Computed values

[DFT-r2SCAN] tetragonal F₂Fe₂OPb₂S₂ in I4/mmm, #139, at 6 GPa: frequency of the lowest Γ-point optical mode (negative values denote imaginary frequencies) = 54.57 1/cm
[MACE-MPA-0 (machine-learned potential)] orthorhombic GeNi₂SiSr in Fmm2, #42: highest phonon frequency at q = 0 for the cell used in the calculation = 282.7 1/cm, ΔH_mix relative to SrNi₂Si₂ (I4/mmm) and SrNi₂Ge₂ (I4/mmm) = -3.868 meV atom⁻¹
[DFT-HSE06] MgTe in Fm-3m: computed smallest direct gap = 3.025 eV [experiment: MgTe (zincblende, F-43m): band gap = 3.4 eV (direct, low temperature)]
[DFT-PBEsol] monoclinic BrCl₄Cs₂ITh in Cm, #8: volume per atom = 36.6 Å^3/atom
[DFT (LDA)] orthorhombic Co₂CuTi₂ in Immm, #71: computed E_g = 0.00 eV
[HSE06+D3(BJ)] monoclinic Cl₆FH₂La₃ in Cm, #8: volume per atom = 22.2 Å^3/atom
[DFT (LDA)] cubic GaIr₂Sc in Fm-3m, #225, biaxial ε_∥ = +2%, (110) plane (remark: without LO-TO splitting): highest optical phonon frequency at Γ = 293 1/cm
[DFT-r2SCAN] tetragonal SiZn₂Zr in P4/mmm, #123: volume per atom = 15.8 Å^3/atom
[r2SCAN+D3(BJ)] orthorhombic La₂N₄W in Fddd, #70: static ε_r = 20.2
[DFT-HSE06] tetragonal LuO₈ScV₂ in I-4, #82: volume per atom = 10.9 Å^3/atom
[DFT-PBEsol] 2H delafossite CuO₂Y: volume per atom = 15.1 Å^3/atom
[PET-OMat-S (machine-learned potential)] orthorhombic CSiSn in Imm2, #44: frequency of the lowest Γ-point optical mode (negative values denote imaginary frequencies) = 85.84 1/cm
[DFT-PBEsol] FrRhF6 in R-3: stiffness matrix element C13 = 3.50 GPa, stiffness matrix element C33 = 27.00 GPa, stiffness matrix element C44 = 2.29 GPa, maximum site-projected spin moment = 1.031 Bohr magnetons, Hill-averaged Poisson ratio = 0.281, v_L (polycrystal) = 1.750 km s⁻¹
[GW (G0W0@r2SCAN)] orthorhombic ordered Ga₀.₄Al₀.₆P₀.₈As₀.₂ in Imm2, #44, at 2 GPa: computed E_g = 2.20 eV
[SG4] Li2BeSiTe4 in I-4, at 2 GPa: direction-averaged optical dielectric constant = 7.386, static refractive index n(0) averaged over directions = 2.718, optical anisotropy Δn (n_e − n_o) = 0.082
[DFT-HSE06] rhombohedral ordered Ge₀.₈Sn₀.₂ in R3m, #160: DOS within ~0.2 eV of E_F = 0.021 states/eV per atom
[DFT-r2SCAN] monoclinic AtBr₃Cl₃Fr₃I₂ in Cm, #8: static ε_r = 7.7
[DFT-PBEsol] GeGa2O4 in Ama2: formation energy from the elements = -1.65 eV atom⁻¹
[DFT-r2SCAN] tetragonal AgCaO₄Sb in I-4, #82: formation energy from the elements = -1.56 eV atom⁻¹
[DFT-PBEsol] monoclinic Ag₂La₂N₃O in Pm, #6: DOS within ~0.2 eV of E_F = 0.510 states/eV per atom, G_H = 52.03 GPa, VRH-averaged elastic modulus E = 134.5 GPa, Hill-averaged Poisson ratio = 0.292, v_L (polycrystal) = 4.732 km s⁻¹, aggregate shear-wave velocity V_S = 2.563 km s⁻¹
[MACE-MPA-0+D3(BJ) (machine-learned potential)] monoclinic ordered NaSi₀.₅Ge₀.₅H₃ in Pm, #6: frequency of the lowest Γ-point optical mode (negative values denote imaginary frequencies) = 68.12 1/cm
[SevenNet-0+D3(BJ) (machine-learned potential)] tetragonal BiLuO₈PY in I-4m2, #119: volume per atom = 13.7 Å^3/atom
[DFT-r2SCAN] cubic LiPdSnY in F-43m, #216: conduction-band effective mass = 0.53 mₑ
[DFT-r2SCAN] cubic IrNb₆Rh in Pm-3, #200: bulk modulus K = 225 GPa